Calculations on a kink in the [010]-oriented step on the (100) surface of TiN in Fm-3m (unreconstructed, from the vicinal (21 -1 5) surface with kinks 10.5 Å apart and terraces 8.8 Å wide, the sort of kink that has 0.5 more N atoms than the crystal and its terraces would have) with PBEsol yield a drop in kink creation energy on geometry optimisation of 495 meV and a total coordination deficit per kink relative to the straight step (r_cut = 2.53 Å) of 1.